Computed values

| Crystal | System | Theory | Remark | Result |
|---|---|---|---|---|
| chlorine-terminated silicon (100) in the 2×1 reconstruction (one Cl at each end of every dimer) | one impact of a neutral 50 eV Ar atom, incident at 55° from the normal, on a line that passes 1.76 Å from Cl 1.9 Å above the top and 0.50 Å from Cl 1.9 Å above the top, slab at 0 K | r2SCAN molecular dynamics | one trajectory, not a mean | end-of-run kinetic energy of the non-escaping atoms at t = 427 fs 9.88 eV; ΔPE at the last time step (427 fs) 16.75 eV; accumulated damping loss E$_{damp}$ to the surrounding solid at the last time step (t = 427 fs) 15.66 eV |
| graphite(0001) | one impact of a neutral 14 eV Ar atom, incident at 60° from the normal, on a line that passes 1.62 Å from C at the top and 0.99 Å from C at the top, slab at 0 K | r2SCAN molecular dynamics | one trajectory, not a mean | end-of-run kinetic energy of the non-escaping atoms at t = 194 fs 2.37 eV; ΔPE at the last time step (194 fs) 1.48 eV; accumulated damping loss E$_{damp}$ to the surrounding solid at the last time step (t = 194 fs) 0.91 eV |
| bare Pt(111) | one impact of a neutral 4 eV Xe atom, incident at 45° from the normal, on a line that passes 1.17 Å from Pt at the top and 1.94 Å from Pt at the top, slab at 0 K | r2SCAN molecular dynamics | one trajectory, not a mean | end-of-run kinetic energy of the non-escaping atoms at t = 443 fs 0.56 eV; ΔPE at the last time step (443 fs) 0.73 eV; accumulated damping loss E$_{damp}$ to the surrounding solid at the last time step (t = 443 fs) 0.42 eV |
| clean W(100) surface | one impact of a neutral 8 eV He atom, incident along the normal, on a line that passes 1.16 Å from W at the top and 1.63 Å from W at the top, slab at 0 K | r2SCAN molecular dynamics | one trajectory, not a mean | end-of-run kinetic energy of the non-escaping atoms at t = 109 fs 0.20 eV; ΔPE at the last time step (109 fs) 0.64 eV; accumulated damping loss E$_{damp}$ to the surrounding solid at the last time step (t = 109 fs) 0.04 eV |
| clean Cu(111) surface | one impact of a neutral 25 eV Ar atom, incident along the normal, on a line that passes 0.71 Å from Cu at the top and 1.90 Å from Cu at the top, slab at 0 K | r2SCAN molecular dynamics | one trajectory, not a mean | end-of-run kinetic energy of the non-escaping atoms at t = 185 fs 7.15 eV; ΔPE at the last time step (185 fs) 8.76 eV; accumulated damping loss E$_{damp}$ to the surrounding solid at the last time step (t = 185 fs) 3.62 eV |
| bare monoclinic HfO2(-111) | one impact of a neutral 35 eV Ar atom, incident along the normal, aimed at a point 0.1 Å from the highest atom, which is O, on a line that passes 0.10 Å from O at the top and 1.82 Å from Hf 0.9 Å below the top, slab at 0 K | r2SCAN molecular dynamics | one trajectory, not a mean | end-of-run kinetic energy of the non-escaping atoms at t = 295 fs 11.56 eV; ΔPE at the last time step (295 fs) 14.07 eV; accumulated damping loss E$_{damp}$ to the surrounding solid at the last time step (t = 295 fs) 9.21 eV |
| rearranged form of amorphous SiO2 with F | one impact of a neutral 25 eV Ar atom, incident along the normal, aimed at a point 0.1 Å from the middle of the widest gap between the top atoms, on a line that passes 1.84 Å from F 0.5 Å below the top and 1.56 Å from O 1.2 Å below the top, slab at 0 K | r2SCAN molecular dynamics | the total energy wasn't well conserved; one trajectory, not a mean; a learned potential made the glass | end-of-run kinetic energy of the non-escaping atoms at t = 554 fs 4.15 eV; ΔPE at the last time step (554 fs) 8.38 eV; accumulated damping loss E$_{damp}$ to the surrounding solid at the last time step (t = 554 fs) 13.15 eV |